## Al3GaSb2Bi2 (Fmm2)
HSE06 results
lowest zone-center optical phonon frequency (negative if imaginary): 54.61 cm-1

## trimanganese silicide (Mn3Si) (#225)
MACE-MPA-0 (machine-learned potential) results
lowest zone-center optical phonon frequency (negative if imaginary): 116.2 cm-1

## La2ScSnN (#123)
PBEsol results
lowest zone-center optical phonon frequency (negative if imaginary): 59.80 cm-1

## ScAg5 (P4/mmm)
MACE-MPA-0 (machine-learned potential) results
lowest zone-center optical phonon frequency (negative if imaginary): 76.01 cm-1

## Ga2AlPAs2 (#119), (001) biaxial strain, ε = -0.8%
PBEsol results
lowest zone-center optical phonon frequency (negative if imaginary): 75.53 cm-1
Tr(κ_L)/3 at 300 K: 36.21 W/mK
κ_lat ⊥ c at 300 K: 39.74 W/mK
average lattice thermal conductivity of the isotopically pure crystal at 300 K: 37.02 W/mK

## MgCd3HgTe5 (#160)
PBEsol results
lowest zone-center optical phonon frequency (negative if imaginary): 18.54 cm-1
Tr(κ_L)/3 at 300 K: 2.201 W/mK
κ_lat ⊥ c at 300 K: 2.528 W/mK
average lattice thermal conductivity of the isotopically pure crystal at 300 K: 2.228 W/mK

## InAl2P2Bi (#119)
PBEsol results
lowest zone-center optical phonon frequency (negative if imaginary): 51.48 cm-1

## Ga4Te3Se (#156), at p = 1.5 GPa
rVV10 results
lowest zone-center optical phonon frequency (negative if imaginary): 21.67 cm-1

## CsLi2ScBr6 (#148)
PET-MAD-S 1.6 (machine-learned potential) results
lowest zone-center optical phonon frequency (negative if imaginary): 33.49 cm-1

## MoPt2Zn (P4/mmm)
PBEsol results
lowest zone-center optical phonon frequency (negative if imaginary): 93.15 cm-1

## TiNbCN (#164)
PET-MAD-S 1.6 (machine-learned potential) results
lowest zone-center optical phonon frequency (negative if imaginary): 98.04 cm-1

## monoclinic barium carbonate, at p = 8 GPa
r2SCAN results
lowest zone-center optical phonon frequency (negative if imaginary): 104.6 cm-1
mean electronic dielectric constant ε_∞: 3.229
direction-averaged n(0): 1.797
experiment: BaCO3 (witherite, Pnma) at ambient pressure: refractive index = 1.6 (powder, pigment, direction-averaged)

## Y3AsTe2 (P-3m1), +1.5% biaxial strain in the (0001) plane, other dimensions held
PET-OMat-S (machine-learned potential) results
lowest zone-center optical phonon frequency (negative if imaginary): 66.20 cm-1

## TiCuSiP (#129)
PET-OMAD-S (machine-learned potential) results
lowest zone-center optical phonon frequency (negative if imaginary): 113.1 cm-1

## Pd3CuNi2In6 (#148), cell parameters taken from Pd3CuAu2In6
r2SCAN results
lowest zone-center optical phonon frequency (negative if imaginary): 55.02 cm-1

## CaAuAl (P4/nmm)
PBEsol results
lowest zone-center optical phonon frequency (negative if imaginary): 66.81 cm-1
ρ_ab (phonon-limited, 300 K): 9.940 μΩ·cm
phonon-limited resistivity along the c axis at 300 K: 57.42 μΩ·cm
electron-phonon coupling strength λ: 0.365
electronic mean free path at T = 300 K: 9.407 nm